Simulation summary

formula	space group	case	functional	remark	formation energy [eV/atom]	experimental value
MgZnGe3O8	Cm	-	r²SCAN	-	-1.97	-
Sc4Sb4SeS3	I4mm	-	r2SCAN-L	doubtful: it includes the strain energy of another functional's geometry	-1.16	-
Pd4Cu3In2	C2/m	-	MACE-MPA-0 (machine-learned potential)	-	-0.32	-
Ni3Pt	P63/mmc	-	r²SCAN	-	-0.06	-
Bi2Sb4STe8	Cm	nanosheet, 1 layer	DFT-LDA	doubtful: it includes the strain energy of another functional's geometry	-0.11	-
MgHfSn2	R-3m	-	MACE-MPA-0 (machine-learned potential)	-	-0.17	-
La4MnOSe6	P63mc	-	MS-PBEl	doubtful: it includes the strain energy of another functional's geometry	-2.06	-
ScPd6Ge2	P-62m	-	r2SCAN+rVV10	-	-0.58	-
HfTiPt2Se8	C2	nanosheet, 1 layer	rVV10	-	-0.61	-
Sc3Sb2S	P-3m1	-	HSE	doubtful: it includes the strain energy of another functional's geometry	-1.39	-
MgV2Se4	C2/m	-	rMS-RPBEl	doubtful: it includes the strain energy of another functional's geometry	-0.78	-
FeSeS	P213	-	PET-OMat-S (machine-learned potential)	-	-0.41	-
Mo2As3	P21/m	-	GGA-PBEsol	-	-0.25	-
Zr6FeAs2	P-62m	-	PET-OMat-S (machine-learned potential)	-	-0.70	-
Nb2WMo2S10	Cm	-	HSE06+D3(BJ)	doubtful: it includes the strain energy of another functional's geometry	-1.12	-
InFeIr2O7	Imma	-	DFT-LDA	not the ground state; doubtful: it includes the strain energy of another functional's geometry	-1.30	-
Fr4RbBr5	Immm	-	SCAN+rVV10	doubtful: it includes the strain energy of another functional's geometry	-2.07	-
LuTeH	P-6m2	-	r2SCAN+D3(BJ)-ATM+SOC	-	-1.22	-
FeCo3Sn4	Im-3m	-	r²SCAN	doubtful: it includes the strain energy of another functional's geometry	0.32	-
PbS	P63/mmc	-	DFT-LDA	-	-0.57	PbS (Fm-3m): formation enthalpy = -100.4 kJ/mol (298 K)
Fe4CoPt2Ni	P4mm	-	MACE-MPA-0 (machine-learned potential)	-	-0.10	-
Zn3CdTa2N6	C2	-	GGA-PBEsol	-	-0.40	-
Sc5ZrIn4	P4/mmm	-	GGA-PBEsol	-	-0.41	-
Fe2PtCoNi5	Cm	-	MACE-MPA-0 (machine-learned potential)	-	-0.08	-